DFT results

- GaS, freestanding sheet, double layer, 180° relative rotation, S facing a hollow of the other layer: PBE+D3 ionization energy 5.86 eV
- GaSe, freestanding sheet: DFT (LDA) ionization energy 6.03 eV